RPBE//rev-vdW-DF2 predicts that the HCOOH* → CHOH* + O* step on the (111) facet of Ir precovered with 1.9 hfac per nm² (1.61 nm² cell, hfac: hexafluoroacetylacetonate) (remark: not checked against measurements) has a ΔE_rxn (species adsorbed separately) of 0.89 eV.
PBEsol on rescaled r2SCAN geometries predicts that interstitial Ar in TaN in P-62m (most stable site, Ar next to 4 Ta and 6 N, Ar taken from Ar gas) (remark: not checked against measurements; the small cell strains the interstitial, raising its energy) has a dissolution energy neglecting zero-point vibrations of 12.67 eV and a solution energy E_sol with r²SCAN ZPE of 12.75 eV.
harmonic transition-state theory on r2SCAN+rVV10//rev-vdW-DF2 gives the reaction Ru(hfac)2(CO)2* → Ru(hfac)2(CO)* + CO* on Ru(0001) precovered with 13.2 Al per nm² (1.59 nm² cell, hfac: hexafluoroacetylacetonate) (remark: the same calculation in rev-vdW-DF2 missed its lab check on clean surfaces' barriers; the surface itself rearranges; an adsorbed state may be short-lived; the search may have missed a lower arrangement of the layer; may be too fast, as any rise to the separated fragments isn't counted) a log10 of the rate constant of the forward reaction in s⁻¹ at 200 °C of 11.0, a log10 of the rate constant of the forward reaction in s⁻¹ at 300 °C of 11.2 and a log10 of the rate constant of the forward reaction in s⁻¹ at 400 °C of 11.4.
r2SCAN molecular dynamics gives the recoil ejection of HfF5 from the surface of reconstruction of clean monoclinic HfO2(001) in which 2 F were then put in place of O at 8.5 per nm² (Hf at z_top − 1.57 Å (z_top = highest atom), HfF5 kicked as one unit along the outward normal with its shared ligands, bonded to the surface via 1 Hf-O, 1 Hf-F and 5 F-Hf, A = 1.06 nm², T = 0 K, 9.425 eV recoil, single trajectory, fragment = kicked atoms + ligands that went with them − any that came off) (remark: may be off, as the trajectory didn't conserve energy well) a local magnetic moment of the ejected fragment (atomic spheres) at 328.64 fs of 0.00 Bohr magnetons and a local magnetic moment of the ejected fragment (atomic spheres) at 367.64 fs of 0.00 Bohr magnetons.
RPBE on r2SCAN geometries predicts that Li solute in RuSi in Pm-3m (chemical-potential range limited by precipitation of the pure elements or by vacancies forming spontaneously, without other compounds as competing phases) (remark: not checked against measurements) has a Q_int (equilibrium, Ru-rich, from the most stable site) of 6.31 eV and a Q_int (equilibrium, Si-rich, from the most stable site) of 5.84 eV.
B2GP-PLYP-D3(BJ)//ωB97X-D3(BJ) gives the gas-phase dissociative ionization e⁻ + GeMe3(NiPr2) → GeMe3 + NiPr2⁺ (rearranged) + 2 e⁻ (remark: not checked against measurements) a 0 K thermochemical threshold energy of 7.76 eV.
r2SCAN gives an O atom (bonded to 3 In and 1 Ga; to 2 In and 1 Ga without the defect; 3.69 Å from the defect) at interstitial H (charge +1; as a hydroxyl; nearest metals In at 2.3 Å, Ga at 2.4 Å, Ga at 2.7 Å, In at 3.0 Å and In at 3.2 Å) in indium gallium oxide (amorphous, 2 In per 1 Ga) (remark: such values missed their lab check; a learned potential made the glass) a ¹⁷O quadrupolar coupling constant C_Q of 4.20 MHz and a ηQ of 0.52.
PBEsol on HSE06 geometries gives a complex of substitutional Al on the Mg site and a H interstitial in rock-salt MgO (charge +1, spin 1/2, about Cs symmetry, nucleus: H with 4 Mg at 1.84 to 1.91 Å and 4 O at 1.91 to 1.98 Å, part of the defect and with the most spin) (remark: this charge is never the stable one) an isotropic hyperfine constant a of the ¹H nucleus of 1031 MHz, a ¹H dipolar hyperfine coupling T (A∥ = a_iso + 2T) of 1.48 MHz and a ∫(ρ↑ − ρ↓) dV over the atom's Voronoi cell of 0.455 electrons.
PBEsol on HSE06 geometries gives Ni on Si's site in 3C-SiC in F-43m (3C polytype, charge -1, spin 3/2, about Td symmetry, nucleus: Ni with 4 C at 1.98 Å, part of the defect and with the most spin) (remark: transition-metal guests' couplings missed their lab check; the orbital term is left out, and may be large) a ⁶¹Ni anisotropic hyperfine coupling (A∥ − A_iso)/2 of 0.00 MHz.
PBEsol ΔSCF on r2SCAN+rVV10 geometries gives a C atom (bonded to H and 2 N; C-N 1.32 to 1.33 Å) of intact adsorbed 1,2,4-triazole on amorphous SiO2 with 4.1 F per nm² (coverage 0.69 per nm²) (remark: not checked against measurements; one small patch, and a learned potential made the glass; the surface is metastable, as it has a lower form) a core-level C 1s binding-energy shift (relative to C bonded to H and 2 N in gaseous triazole, 1.32 and 1.34 Å from its heavy neighbours) of 0.83 eV.
G₀W₀@r2SCAN + r2SCAN+rVV10 relaxation energies gives Cl on As's site in Al4Sb3As in P-43m (an ordered alloy) (remark: spin-orbit coupling matters here, and is left out; not converged with the cell's size; not checked against measurements) a (0/2+) transition level above the valence band of 0.89 eV.
r2SCAN on HSE06 geometries gives a complex of substitutional Sb on the Ge site and a Ge vacancy in rutile GeO2 (charge -2, spin 1/2, about C1 symmetry, nucleus: O with 3 Ge at 1.88 to 1.93 Å, 2.47 Å from the atom with the most spin) (remark: in a test radical the isotropic part was over 25% off the all-electron value) an isotropic hyperfine parameter a for ¹⁷O of -19.8 MHz and an A_dip(¹⁷O) (A∥ = A_iso + 2A_dip) of -16.5 MHz.
r2SCAN gives an O atom (bonded to 3 In and 1 Zn; 2.89 Å from the defect) at an O vacancy (charge +2; the missing O was bonded to 2 In and 2 Zn; nearest metals Zn at 2.3 Å, Zn at 2.4 Å, In at 2.5 Å, In at 2.6 Å and Zn at 2.9 Å) in indium zinc oxide (amorphous, 1 In per 3 Zn) (remark: such values missed their lab check; a learned potential made the glass) a ¹⁷O quadrupolar coupling constant C_Q of 3.27 MHz and a ηQ of 0.18.
r2SCAN predicts that Mo (bcc) sigma-5 (310)[001] symmetric tilt boundary containing Ga (most energetically favourable site, 1 impurity atom per 0.78 nm²) has a d_min(Ga-Mo) at the Ga solute of 2.57 Å, a net Bader charge of the Ga solute of -0.30 e and a Ga solute Voronoi volume of 16.4 Å3.
r2SCAN ΔSCF on r2SCAN+rVV10 geometries gives an N atom (bonded to 3 Si of the surface) of reacted NF3 (split into N (on Si) and 3 × F (on Si)) on Si(100)-(2×1), with one NH2 and one H on each dimer, and every NH2 on the same side of the row (coverage 0.85 per nm²) (remark: other products may be lower) a N 1s binding energy (referenced to the vacuum level of the adsorbate-free surface, calibrated to one measured line) of 401.31 eV.
HSE06 gives substitutional Ca on the La site in hexagonal La2O3 a dNN(Ca–O) at q = +1 of 2.24 Å, a displacement of Ca from the lattice site in charge state +1 of 0.30 Å, a dNN(Ca–O) at q = -1 of 2.29 Å and a displacement of Ca from the lattice site in charge state -1 of 0.16 Å.
TASK on r2SCAN geometries gives heavily vanadium-doped 3C-SiC (F-43m, doping concentration 1.5×10²¹ cm⁻³, 3.12% C-site substitution) (periodic impurity array (q = 0), undoped r2SCAN latt. params., site sym. 3m, w/o SOC) (remark: not checked against measurements; one dopant per cell can't show mixed charge states) a free carriers per dopant in the host bands of 0.00.
PBEsol gives Ga replacing W at a ⟨100⟩ dislocation of edge character in W in Im-3m (b = ⟨100⟩, line direction ⟨011⟩, slip plane (011), defect spacing of 8.9 Å along the line) (remark: the same calculation in r2SCAN missed its lab check) a binding energy to the dislocation (positive = attractive) of 1.70 eV.
HISS predicts that V_O in a-In-Ga-O (In:Ga = 3:1) (model 2 (180 atoms/cell)) (remark: a learned potential made the glass; not checked against measurements) has an effective long-range hopping barrier with the deepest site as energy zero, charge +2 of 1.89 eV.
PBEsol ΔSCF on r2SCAN geometries gives Ca on Ga's site next to interstitial Ga in wurtzite GaN in P63mc (charge 0, atom: N with 3 Ga at 1.89 Å and 1 Ca at 2.21 Å, 2.2 Å from the defect) (remark: such values missed their lab check) a N 1s core-level shift (CLS) referenced to the ideal bulk crystal of -0.89 eV.
RPBE//rev-vdW-DF2 gives Si2H6 adsorbed on Si-terminated tetragonal MoSi2(112) precovered with 3.6 (Cp) per nm² (1.65 nm² of surface per periodic cell) (remark: the same calculation in rev-vdW-DF2 missed its lab check on clean surfaces; the search may have missed a lower arrangement of the layer; the clean surface's cell may differ in width) a change in adsorption energy relative to the clean surface (positive = weaker binding) of 0.05 eV.
r2SCAN gives W_C at a Lomer edge dislocation in C in Fd-3m (Burgers vector 1/2⟨110⟩, line along ⟨110⟩, glide plane (001), core structure: 5/7 ring, one defect per 10.1 Å of line) (remark: the crystal between the cell's cores is strongly sheared) a nearest-neighbor distance of W at the dislocation core, charge state 0 of 1.94 Å, a net atomic charge of W at the dislocation core from Löwdin population analysis, charge state 0 of 0.94 e, a local magnetic moment of W at the dislocation core, charge state 0 (Hirshfeld partitioning) of 1.42 Bohr magnetons, a distance r from the core center, most stable site, charge state 0 of 1.3 Å and an excess Voronoi cell volume in the defect-free core at its preferred segregation site (charge state 0) of 29.4 %.
r2SCAN+rVV10 predicts that the band of the Hf-Cl stretch of Cl bonded to Hf (mixed with the Hf-N stretch of NH2 bonded to Hf and Si; one mode per cell) at the reacting site after the step N-H* + HfCl4 → N-HfCl3* + HCl on amorphous Si3N4 at surface coverages of 4.3 nm⁻² for NH2 and 4.3 nm⁻² for NH (cell covering 1.2 square nanometres) (remark: one small patch, and a learned potential made the glass; the product may have lower forms; less sure, as it couples to atoms that were held) has a contribution of the assigned motion to the band of 48 %.
r2SCAN+rVV10//rev-vdW-DF2 gives the elementary step H2* → 2 H* on the Al/Ir-terminated (110) surface of IrAl bearing 8.8 preadsorbed Cl per nm² (1.02 nm² of surface per periodic cell) (remark: the same calculation in rev-vdW-DF2 missed its lab check on clean surfaces' barriers; the surface itself rearranges; the barrier may be too low, as DFT didn't follow the whole path) an Ea of the reverse step, with the products adsorbed apart as the reference of 1.95 eV.
r2SCAN ΔSCF on r2SCAN+rVV10 geometries predicts that a C atom (in C9H21O3Ti; bonded to H, O and 2 C; one of 3 alike) of reacted Ti(OiPr)4 (split into C9H21O3Ti (on O and Zr) and C3H7O (on Zr)) on clean (-111)-oriented monoclinic ZrO2 surface (coverage 0.56 × 10¹⁴ cm⁻²) (remark: its lab check passed, but had no case like this; other products may be lower) has a C 1s binding energy (referenced to the vacuum level of the adsorbate-free surface, calibrated to one measured line) of 291.56 eV.
RPBE on r2SCAN geometries gives a substitutional vanadium impurity in Re in P6_3/mmc (remark: not checked against measurements) a solution energy of V relative to bulk V of 0.31 eV.
r2SCAN+rVV10 predicts that the reaction In(CH3)3(g) → In(CH3)2* + CH3* (dissociative adsorption; In(CH3)2 goes to the P atom and CH3 to the In atom) at two bonded surface atoms (bare In and bare P) on pristine InP(110) (calculated in a cell of 1.47 square nanometers) (remark: other bonds change too) has a saddle-point distance R(In···P) of the bond formed in the reaction of 2.63 Å, a saddle-point distance R(C···In) of the bond formed in the reaction of 2.59 Å and a TS bond length of the scissile In-C bond of 2.36 Å.
PBE0-D3(BJ)//ωB97X-D3(BJ) predicts that the gas-phase abstraction Ir(acac)3 + OH → Ir(CH3C(O)CHC(CH2)O)(acac)2 + H2O (acac: acetylacetonate) (remark: the same calculation in ωB97M-V missed its lab check on transition metals' reaction enthalpies) has a reaction enthalpy ΔHr (298 K) of -100.6 kJ/mol.
r2SCAN with half a core hole gives an O atom (of a hydroxyl; neighbours Ga at 1.91 Å (which has 5 O), In at 2.37 Å (6 O); H at 0.974 Å; 0.97 Å from the defect) at interstitial H (charge +1; as a hydroxyl; nearest metals Ga at 2.3 Å, Ga at 2.6 Å, In at 2.6 Å, In at 3.0 Å and Ga at 3.0 Å) in In-Ga-Zn oxide (amorphous, 2:3:1 metal atomic ratio) (1 eV line broadening, absolute energy scale set by the measured peak of ZnO) (remark: not checked against measurements; a learned potential made the glass) an O K-edge XANES peak height (absolute cross section, peak 1 of 3) of 0.67 Mb, a maximum cross-section σ_max of O K-edge absorption peak 2 of 3 of 1.25 Mb and an O K-edge absorption cross section at the 3rd of 3 peaks of 1.09 Mb.
r2SCAN gives S_i diffusion in RhSi in Pnma (sulfur kicking out lattice Si, top saddle of the [010] diffusion path, S next to 3 Si and 4 Rh, host Si pushed off their sites) a lower local-mode energy ħω_⊥ of sulfur transverse to the path (frozen host) of 33 meV and an energy ħω of the higher of the two S modes transverse to the diffusion path (frozen lattice) of 47 meV.
RPBE//rev-vdW-DF2 gives Ni(dmap) adsorbed on Al-terminated NiAl(100) (dmap: 1-dimethylamino-2-propoxide) (remark: the same calculation in rev-vdW-DF2 missed its lab check) a ΔEf (vs. Ni(s), CH4(g), H2O(g), NH3(g), H2(g)) of 3.73 eV.
RPBE at r2SCAN's lattice gives a complex of substitutional Si on the B site and a H interstitial in c-BN (charge state 0, C_3v symmetry) a length of the defect's Si-H bond of 1.427 Å.